Task: estimate the PBE+U result for Mn2OS (space group R-3m, No. 166) (FM ordering).
Answer: density of states within about 0.4 eV of the Fermi level 0.127 states/eV per atom, spin polarisation near the Fermi level 23.77 % and largest spin moment on one atom 4.446 μB

Q: What does HSE06@PBE give for Ba2Sb2O5 (space group P21/c) (+2% biaxial strain in the (001) plane)?
A: The theoretical smallest direct gap is 2.654 eV.